Simulation summary

1. N_O defect near the Al2O3-on-Al0.25Ga0.75N(0001) interface, 0.7 Å into the amorphous Al2O3 from interface 1, the Ga face, (0001), of Al0.25Ga0.75N against Al2O3, at a site bonded to 2 Al + 1 Ga: HISS (remark: one site in one model; shallow levels aren't counted) energetically favoured charge state with E_F at the top of the Al0.25Ga0.75N valence band 3 e, stable charge state for the Fermi level at the Al0.25Ga0.75N conduction band minimum -1 e